Simulation summary

Q: What does r²SCAN give for NiRu3 in Fm-3m?
A: The largest atomic magnetic moment is 1.14 μ_B, the magnetization is 0.62 T, the magnitude of the spin polarisation of the Fermi-level density of states is 4 % and the ferromagnetic stabilization energy relative to the lowest competing magnetic order is 36 meV per magnetic atom.

Task: estimate the the study of doping limits (r²SCAN, against HSE06's band edges) result for alpha-hafnium oxide phosphate.
Answer: n-type doping limit below the CBM 1.34 eV and EF − EV at the p-type doping limit 0.86 eV

Task: estimate the r²SCAN+rVV10 result for the (130) face of V3SiC in Cmcm.
Answer: surface energy per unit area 2.3 J/m^2

Task: estimate the r²SCAN+U result for the (010) face of Mo9O26 in P2/c.
Answer: H adsorption energy at an anion site -0.94 eV